Simulation summary

HSE run on InAlN2 (P3m1, trigonal), under uniaxial strain of -1.5% in the [0001] direction finished: calculated energy gap = 1.86 eV [experimental value: Al0.5In0.5N (alloy, wurtzite, P63mc): optical gap 2.56 eV (film, sputtered on sapphire, degenerate n-type 10^20-10^21 cm-3, Burstein-Moss shifted)]
LDA (VWN) run on HfPtGe2 (P4/nmm) finished: calculated energy gap = 0.00 eV
DD-RSH-CAM run on Ba2Ag2SeTeF2 (P4mm, tetragonal), +3% equibiaxial strain in (100), other strain components zero finished: calculated energy gap = 2.58 eV
GGA-PBEsol run on MgTiIrTl (F-43m, cubic) finished: calculated energy gap = 0.77 eV
HSE06+D3 run on IrSF (P3m1, trigonal), at 6 gigapascals finished: calculated energy gap = 2.05 eV
evGW0@PBEsol run on GaAl3PAs3 (R3m, rhombohedral) finished: calculated energy gap = 2.02 eV
HSE run on ScGaAlN3 (P3m1, trigonal), -0.75% biaxial strain parallel to (0001) finished: calculated energy gap = 2.51 eV
evGW0@r2SCAN run on Ag2InGaBr4I4 (P1, triclinic) finished: calculated energy gap = 4.40 eV